We ran PET-MAD-S 1.6 (machine-learned potential) on HfMoGa (Imma) and found that its arithmetic mean of the Voigt and Reuss shear moduli is 82.49 GPa, its Young's modulus E in the Hill approximation is 207.9 GPa, its Poisson's ratio ν_H in the Hill approximation is 0.260, its longitudinal acoustic velocity (polycrystalline average) is 4.812 km/s, its shear sound speed (polycrystalline) is 2.741 km/s and its Debye temperature (elastic) is 350.4 K. We ran LDA on KSnFI2 (P21/m) (+1.5% biaxial strain in the (001) plane) and found that its strain energy per atom is 1.239 meV atom⁻¹ and its avg. in-plane stress (+ = tension) is 0.415 GPa. When La₂MnCoSi₆ (Amm2) (-2.25% biaxial strain parallel to (001), zero out-of-plane strain) is calculated with MACE-MPA-0 (machine-learned potential) (remark: without LO-TO splitting), the maximum zone-center phonon frequency (no LO-TO splitting) is 361 cm^-1. We ran MS0 on ScZr4Cu (P4/mmm) and found that its D(E) averaged from about 0.2 eV below to about 0.2 eV above E_F is 1.201 states/eV per atom. When NbZr₂TiN₄ (Pmm2) is calculated with r²SCAN, the room-temperature resistivity is 32.7 μΩ-cm. We ran PBEsol on Na₂Ga₂OSe₃ (C2) and found that its lowest Γ-point phonon frequency excluding acoustic modes (imaginary reported as negative) is 60.47 cm^-1, its mean electronic dielectric constant ε_∞ is 5.332 and its static refractive index n(0) averaged over directions is 2.309. When MgSe (magnesium selenide) (P4₂/mnm) (-0.8% (100) biaxial strain) is calculated with M06, the calculated energy gap is 4.42 eV. Experimentally, unstrained MgSe (zinc blende, F-43m) has a band gap of 4.05 eV (300 K). When Be₂Zn₃CdSe₂Te₄ (C2) is calculated with HSE06, the cell parameter a is 5.867 Å, the lattice parameter b is 17.87 Å, the lattice parameter c is 5.867 Å, the density ρ is 5.373 g/cc, the average nearest-neighbour interatomic distance is 2.501 Å and the conventional unit-cell parameter β is 90.36 °.